First-principles data

According to r2SCAN+rVV10, the reaction B-N + HF → B-F + H-N of one molecule with one B-N bond in amorphous SiBCN with 8% H (modelled as Si28B24N54C8H10) (at one 1.46 Å bond picked as typical, with the attacked B bonded to 3 N, and the leaving N to 1 B and 2 Si at angles of 81° and 83° to the bond, before the molecule comes) (remark: the glass is a bond-switching model) has a net charge on the attacked B by Bader partitioning of 2.21 e and a Bader charge on the leaving N atom of -2.30 e.
At the r2SCAN+rVV10 level, the reaction B-O + H2 → B-H + H-O of one molecule with one B-O bond in borophosphosilicate glass with three B and two P to 14 Si (modelled as Si28B6P4O75) (at one 1.37 Å bond picked as typical, with the attacked B bonded to 3 O, and the leaving O to 1 B and 1 Si at an angle of 138° to the bond, before the molecule comes) (remark: the glass is a bond-switching model) shows a net charge on the attacked B by Bader partitioning of 2.44 e and a Bader charge on the leaving O atom of -1.64 e.
At the r2SCAN+rVV10 level, the reaction B-O + HF → B-F + H-O of one molecule with one B-O bond in borosilicate glass with an atomic ratio B:Si = 4:15 (modeled as Si30B8O72) (at one 1.36 Å bond picked as typical, with the attacked B bonded to 3 O, and the leaving O to 1 B and 1 Si at an angle of 145° to the bond, at the transition state) (remark: the glass is a bond-switching model; the attacked bond doesn't fully break) shows a net charge on the attacked B by Bader partitioning of 2.44 e, a Bader charge on the leaving O atom of -1.56 e, a Bader charge of the molecule-derived F of -0.77 e and a partial charge (Bader) on the transferred H of 0.70 e.